Computed values

compound  symmetry  system  method  remark  result
Si-O bond-breaking step in wet etching of Hf silicate by aqueous H₃PO₄ (cluster model Si(OH)₃-OHf(OH)₃)  -  1 M etchant, 3 more waters treated explicitly, associative channel  ωB97M-V/SMD//B3LYP-D4  this method missed its lab check; includes the metal's uptake of water; the metal may hold too few waters; forms with a further bridge, which can be much lower, were left out  electronic energy of the third intermediate relative to the separated reactants (adduct) -111.1 kJ/mol; electronic energy of the fourth transition state relative to the separated reactants (Si-O breaks) -94.8 kJ/mol
cubic TaN(100), bare before modification, with each of 2.6 N per nm² replaced by 3 F  -  removal of one surface atom as NF3(g), 0.77 nm² surface cell  rev-vdW-DF2//r2SCAN+rVV10  not checked against measurements; an upper bound; r2SCAN+rVV10's magnetism here may be an artefact; the starting surface has a lower form  removal energy (at the easiest site found, with any ligands taken from the surface) 13.42 eV
α-cristobalite SiO2(101) with 4.9 single silanols per nm²  -  band of the Si-O stretch of OH bonded to Si (2 modes per cell) at the reacting site before the step Mg-O-H* + Hf(NMe2)4 → Mg-O-Hf(NMe2)3* + HNMe2 (earlier: MgCp2 binds at O-H and loses Cp as CpH, then H2O replaces the grafted group's Cp with OH, releasing CpH), 1.6 nm² cell  PBEsol  not checked against measurements; other bonds also changed, which the equation doesn't show  infrared intensity (per cell, field normal to the surface) 120 km/mol
oxygen interstitial in a-In₂O₃  -  at a site where it rests at charge 0 as a peroxide ion, with O bonded to In at 2.20 Å, In at 2.49 Å, In at 2.58 Å, In at 2.65 Å, and O bonded to In at 2.21 Å, In at 2.27 Å, In at 2.31 Å, Fermi level at the conduction band minimum, against ½O2  HISS  a learned potential made the glass; not checked against measurements, and a related check on crystals missed; one site in one model  formation energy (charge -2) -1.15 eV
Y₂O₃ glass  -  reaction Y-O + NH3 → Y-NH2 + H-O of one molecule with one Y-O bond, for a single typical 2.16 Å bond, target Y 6-fold coordinated by O, leaving O 4-fold by Y at 87°, 100° and 105° to the bond  rev-vdW-DF2 on r2SCAN+rVV10 geometries  barely checked against measurements; a learned potential made the glass; other bonds change too; probably about 0.2 eV too low, to judge by coupled cluster on molecules; the search is unsure in glasses with a metal; next to no barrier is left with zero-point energy; the attacked bond doesn't fully break  activation barrier (from the molecule's lowest state beside the bond) 0.05 eV
S-covered Ge(100) at 12.5 S atoms/nm², starting from the clean p(2×2) buckled-dimer surface  -  reaction S(g) → S(surface), 1.28 nm² surface cell  rev-vdW-DF2//r2SCAN+rVV10  r2SCAN+rVV10 missed its lab check on metals; a rebuilt layer, which a real surface needn't reach  mean reaction energy (from zero up to this coverage) -3.91 eV
AbA BcB-stacked Janus bilayer MoSSe (Se-Mo-S/S-Mo-Se)  -  compressive normal stress of 4 GPa across the layers, letters run bottom to top, capital letters denote anions  rev-vdW-DF2  not checked against measurements; sensitive to the choice of valence shells  interlayer spacing between the facing atomic planes 2.663 Å
amorphous InGaZnO4 (cooled at 270 K/ps)  -  O atom (bonded to 2 In, 1 Ga and 1 Zn; 2.87 Å from the defect) at an O vacancy with one H 2.3 Å away (charge -1; as H on metal; the missing O was bonded to 2 In and 2 Zn; the metals nearest to the vacant site are Zn at 1.6 Å, In at 1.8 Å, Zn at 1.9 Å, In at 2.3 Å and Ga at 3.4 Å)  LAK on r2SCAN geometries  such values missed their lab check; a learned potential made the glass; it may ionize in a larger cell; metals trap two of the electrons, and in HSE06 such forms are almost never as stable as charge +1  quadrupole coupling C_Q of ¹⁷O -1.62 MHz
Ni2Al3  P-3m1  interstitial N, most stable site, N taken from NH3 with release of H2  PBEsol on rescaled r2SCAN geometries  not checked against measurements; the lowest interstitial has a host atom off its site, which may take a high barrier to reach; in the undisturbed crystal it would dissolve less, bind to vacancies more strongly and perhaps move faster  solution energy (without zero-point energy) 1.79 eV; solution energy (with zero-point energy from r2SCAN) 1.37 eV
pristine α-Al₂O₃(0001)  -  surface Al atom (bonded to 3 O, and to F of the adsorbate; 0.3 Å above the adsorbate-free surface's top heavy atom; Al-O 1.68 to 1.78 Å, Al-adsorbate F 1.89 Å) beside intact adsorbed SF4, adsorbate coverage of 0.73 per nm²  HSE06 ΔSCF on r2SCAN+rVV10 geometries  its lab check passed, but had no case like this; partly dissociated, with a bond stretched by over 18%; at best metastable, as a reacted form is lower  core-level Al 2p3/2 binding-energy shift (relative to the substrate's own line) 0.85 eV
amorphous multicomponent oxide with In, Ga and Zn cations in a mole ratio of 5:1:6  -  In atom (neighbours O at 2.11, 2.16, 2.18, 2.18 and 2.37 Å; H at 1.83 Å; nearest metal Zn at 3.09 Å; 1.83 Å from the defect) at interstitial H (charge -1; as H on metal; nearest metals In at 1.8 Å, Ga at 2.2 Å, Zn at 2.6 Å, Zn at 2.7 Å and Ga at 2.9 Å)  HSE06 on r2SCAN geometries  such values missed their lab check, which had only other elements; a learned potential made the glass; usually not the lowest form at this charge; the sign means little, as η is near 1  quadrupole coupling C_Q of ¹¹⁵In -229 MHz; field-gradient asymmetry η 0.91
cristobalite-like GeSe₂  I-42d  erbium incorporated on the germanium sublattice  r2SCAN+rVV10  -  distance from the Er atom to its nearest neighbour, Se (charge +1) 2.68 Å; displacement of the Er atom from the lattice site (charge +1) 1.92 Å; distance from the Er atom to its nearest neighbour, Se (charge -1) 2.68 Å; displacement of the Er atom from the lattice site (charge -1) 0.02 Å
reaction 5 Ti(N(CH₃)₂)4(g) + 4 SiHCl₃(g) -> Ti₅Si₄(s) + 20 CH₃NCH₂(g) + 6 H₂(g) + 12 HCl(g), per formula unit of Ti₅Si₄  -  -  ωB97M-V with measured sublimation enthalpies and rev-vdW-DF2's formation energy of the solid  this method missed its lab check  reaction enthalpy at 298 K 28.64 eV
InAs(110) at zero adsorbate coverage  -  etch step *InBr2 + Br2(g) → *InBr2-Br + Br (on 1 As), where Br is shared with In (Br2 splitting its Br-Br bond; once the site has reacted with 2 Br2), 1.57 nm² surface cell  RPBE//r2SCAN+rVV10  not checked against measurements; a higher saddle may lie on the way; a lower path may exist; the saddle covers only a later part of the step; the saddle covers only part of the step; the saddle may be that of another motion  reverse barrier 1.86 eV
non-crystalline In-Ga oxide of metal composition In:Ga = 1:1  -  O atom (neighbours Ga at 1.87 Å (which has 4 O), Ga at 1.99 Å (5 O), In at 2.06 Å (4 O); 3.91 Å from the defect) at an O vacancy (charge 0; the missing O was bonded to 3 Ga; nearest metals Ga at 1.4 Å, Ga at 1.9 Å, Ga at 2.3 Å, In at 3.4 Å and Ga at 3.7 Å)  r2SCAN with a full core hole  such values missed their lab check; a learned potential made the glass  shift of the onset of the O K-edge absorption (relative to the same atom without the defect) -0.38 eV; shift of the centroid of the O K-edge absorption (relative to the same atom without the defect) 0.30 eV
gaseous Se(SiH3)Cl  -  name: chloro(silyl)selenium  binary-encounter-Bethe (BEB) theory on G0W0 levels//ωB97X-D3(BJ)  not checked against measurements  total electron-impact ionization cross section at 70 eV 12.4 Å²; total electron-impact ionization cross section at 100 eV 11.5 Å²; total electron-impact ionization cross section at 200 eV 8.53 Å²; total electron-impact ionization cross section at 500 eV 4.73 Å²; total electron-impact ionization cross section at 1000 eV 2.80 Å²
monolayer WSe₂ capped with amorphous HfO₂  -  Hf atom (bonded to 6 O at 1.99 to 2.21 Å and 1 Cl at 2.64 Å; bonded to the added Cl; 2.3 Å into the amorphous HfO2 from the interface) at an O dangling bond (backed by two Hf) with Cl in place of the O (charge 0; 0.9 Å into the amorphous HfO2 from the interface) in a stack  PBEsol ΔSCF on HSE06+D3(BJ) geometries  atoms' shifts narrowly missed their lab check; one small model of the interface; the frozen core made Hf's shifts 21% too large in test molecules  core-level Hf 4f binding-energy shift (relative to the mean line inside the amorphous HfO2 without the defect) -0.10 eV; initial-state part of the Hf 4f shift (relative to the mean line inside the amorphous HfO2 without the defect) 0.01 eV; final-state (screening) part of the Hf 4f shift (relative to the mean line inside the amorphous HfO2 without the defect) -0.11 eV
Ir(111)-(2×2) with 0.25 ML of O in fcc sites  -  F atom (bonded to Ta; F-Ta 1.85 Å; one of 2 alike) of intact adsorbed TaF5, adsorbate coverage of 0.98 per nm²  r2SCAN on r2SCAN+rVV10 geometries  a bond of the surface opens  Bader charge of F (ground state) -0.62 e; Bader charge of F (with the core hole, counting its charge) 0.05 e; adsorbate's gain of Bader electrons with the core hole (which overstates the charge transfer) 0.49
short-circuited Pt(001)/BaTiO₃(001)/Pt(001) capacitor with a tetragonal P4mm film  -  17 cation planes thick, ending in BaO, fcc Pt strained to fit the film, abrupt single-domain model, with La in place of all the outermost cations at its top interface, polarized away from the top interface, reached by spontaneous reversal from the opposite polarity, planes counted from the interface that the polarization points away from  r2SCAN+rVV10  not checked against measurements  out-of-plane polar cation-anion offset in cation plane 7 0.14 Å; out-of-plane polar cation-anion offset in cation plane 8 0.15 Å; out-of-plane polar cation-anion offset in cation plane 9 0.13 Å; out-of-plane polar cation-anion offset in cation plane 10 0.15 Å; out-of-plane polar cation-anion offset in cation plane 11 0.13 Å; out-of-plane polar cation-anion offset in cation plane 12 0.15 Å
monoclinic HfO₂(001) bearing 7.6 bridging OH per nm² (hydroxylated)  -  reaction O-AlMeCl* + H2O → O-AlCl(OH)* + CH4 (co-reactant's ligand exchange; following O-H* + AlMe2Cl → O-AlMeCl* + CH4; the grafted Al is bonded to two O and one OH of the surface), 1.06 nm² supercell  rev-vdW-DF2//r2SCAN+rVV10  r2SCAN+rVV10 missed its lab check on barriers; the barrier may be largely the molecule's release from another site  activation barrier (from the adsorbed state) 1.05 eV; transition-state energy (relative to the separated reactants) 0.06 eV; reverse barrier (from the adsorbed products) 1.78 eV
decomposition of adsorbed CC(O)CHC(O)O to adsorbed OC(O)CHCO and adsorbed atomic carbon on the Rh(100) surface  -  -  rev-vdW-DF2  -  C-C distance in the transition state (breaking bond) 1.93 Å; magnitude of the transition state's imaginary frequency (rigid slab) 399 cm-1; net Bader charge on the adsorbate in the transition state -1.25 e; zero-point correction to the forward barrier -0.07 eV
amorphous multicomponent oxide with In, Ga and Zn cations in a mole ratio of 2:1:3  -  In atom (bonded to 6 O; 3.85 Å from the defect) at an O vacancy (charge +2; the missing O was bonded to 2 In and 1 Zn; nearest metals In at 2.3 Å, In at 2.5 Å, Zn at 2.8 Å, Ga at 2.9 Å and Ga at 3.0 Å)  r2SCAN  such values missed their lab check, which had only other elements; a learned potential made the glass  quadrupole coupling C_Q of ¹¹⁵In -132 MHz; field-gradient asymmetry η 0.77
Si-H bond scission in Si(OSiH₃)(SiH₃)₂-H by OH⁻ with N(CH₃)₄⁺ in aqueous solution (model of silicon's native oxide)  -  associative route in 1 M pre-associated etchant with 3 extra explicit solvent waters  ωB97M-V/C-PCM//B3LYP-D4  this method missed its lab check; the change with temperature is unreliable; rough, as its top isn't a saddle  log10 of the Eyring rate per bond in s⁻¹ (80 °C, 1 mol/L of preassociated etchant) 6.5
single Pt atom adsorbed on Cu(100) at a biaxial strain of −1.5%  -  -  r2SCAN+rVV10  this method missed its lab check on metal adatoms  adsorption energy from the free atom (negative if bound) -5.382 eV
(110)Si/SiO₂ structure  -  Si atom (bonded to 3 O at 1.62 to 1.64 Å and 1 Si at 2.43 Å; 1.4 Å from the defect's centre; 3.6 Å into the amorphous SiO2 from the interface) at an O vacancy (charge 0; 3.4 Å into the amorphous SiO2 from the interface) in a stack  HSE06 ΔSCF  atoms' shifts narrowly missed their lab check; one small model of the interface; the frozen core made Si's shifts 12% too large in test molecules  core-level Si 2p binding-energy shift (relative to the same atom without the defect) -0.61 eV
beta-Ga2O3  C2/m  Ge on Ga's site next to N on O's site, in its lowest form at each charge  r2SCAN  the pair may not be bound; its two charges lie on unlike sites or axes; one charge would lose its carrier to a band; not checked against measurements  transition level above valence band (+2/+1) -0.03 eV; pressure coefficient of the transition level's height above the valence band (+2/+1) -6 meV/GPa; pressure coefficient of the transition level's depth below the conduction band (+2/+1) 51 meV/GPa
3C-SiC  F-43m  Fe on Si's site, net spin 3 μB at charge +1 and 4 μB at charge 0  HSE06  such barriers missed their lab check, and real ones can be far lower  Marcus capture barrier (electron capture at charge +1) 1.67 eV; Marcus capture barrier (hole capture at charge 0) 0.06 eV
HfZrO4  Pc  Sr on Hf's site next to a vacancy of O, polar orthorhombic phase, Hf and Zr in alternate (001) planes, charge +1, spin 1/2, on the O site with 2 Hf and 1 Zr at a mean 2.11 Å, about C1 symmetry, nucleus: Sr with 7 O at 2.30 to 2.72 Å, part of the defect, 2.65 Å from the atom with the most spin  PBEsol on HSE06 geometries  this charge is never the stable one  quadrupole coupling eQVzz/h of ⁸⁷Sr -114 MHz; net spin on the atom (in its Voronoi cell) 0.008 electrons
one C atom + pristine monolayer graphene (free-standing)  -  -  HSE06-D3(BJ) on r2SCAN+rVV10 geometries  r2SCAN+rVV10 missed the one such barrier measured; bonds of the sheet break open; changing places with one of the sheet's atoms may be far easier; changing places with one of the sheet's atoms is probably far easier; partly strain, at r2SCAN+rVV10's lattice constant  energy relative to the free atom (at the transition state for passing through) 2.01 eV
clean h-La₂O₃(0001) surface  -  Si atom (bonded to N and 3 C) of intact adsorbed SiMe3(NMe2), adsorbate coverage of 0.83 per nm²  HSE06 ΔSCF on r2SCAN+rVV10 geometries  its lab check passed, but had no case like this; a little less sure, as it converged slowly  core-level Si 2p3/2 binding energy (from the vacuum level of the adsorbate-free surface, calibrated to one measured line) 105.62 eV
MFM capacitor at V = 0 (film: Pca21 ZrO₂ (001), both electrodes: TiC (111) with C termination)  -  8 cation planes thick, rock-salt TiC strained to fit the film, single domain, polarization counted from cubic fluorite, polarity named as it started, planes counted from the interface that the polarization points away from  r2SCAN+rVV10  not checked against measurements; the film didn't stay uniform, so its phase and any polarization are only the starting ones; an electrode reconstructed; an interface reacted  out-of-plane polar cation-anion offset in cation plane 2 0.41 Å; out-of-plane polar cation-anion offset in cation plane 3 0.45 Å; out-of-plane polar cation-anion offset in cation plane 4 0.48 Å; out-of-plane polar cation-anion offset in cation plane 5 0.49 Å; out-of-plane polar cation-anion offset in cation plane 6 0.48 Å; out-of-plane polar cation-anion offset in cation plane 7 0.48 Å
formation of [Ge(C₂H₄O₂)(OH)₄]²⁻ and 2 H₂O from [Ge(OH)₆]²⁻ and C₂H₆O₂ in aqueous solution  -  ligand, in any protonation state: ethylene glycol  ωB97M-V/SMD//B3LYP-D4 with 12 explicit outer waters  not checked against measurements, and ωB97M-V/SMD's mean absolute error on binding constants is 2.5 log units  log10 of the equilibrium constant at 25 °C 3.8; standard Gibbs energy of reaction at 25 °C -21.4 kJ/mol